Computed values

ωB97M-V/C-PCM//B3LYP-D4 run on the aqueous cleavage of the Sn-O bond of Sn(OH)F2-OSn(OH)3 (a cluster model of SnO2) by OH⁻, 3 further explicit waters, etchant at 1 mol/L, hydrolysis (remark: this method missed its lab check; includes the metal's uptake of water; the metal may hold too few waters; forms with a further bridge, which can be much lower, were left out) finished: relative Gibbs energy of the pre-reactive complex (25 °C, separated reactants as zero) = -241.5 kJ/mol, activation free energy ΔG‡ for breaking the Sn-O bond at 25 °C (referenced to infinitely separated reactants) = -186.2 kJ/mol, ΔG of the product complex vs. separated reactants (25 °C) = -197.9 kJ/mol
r²SCAN run on substitutional Ag on the Al site at the Σ3 (111)[1-10] symmetric tilt grain boundary of CsCl-type IrAl, most stable site, one solute atom per 0.62 nm² finished: shortest Ag-Ir distance from the solute = 2.82 Å, shortest Ag-Al distance from the solute = 3.11 Å, net atomic charge of the Ag solute (Bader) = 0.13 e, silver solute atomic volume from Voronoi analysis = 17.8 Å³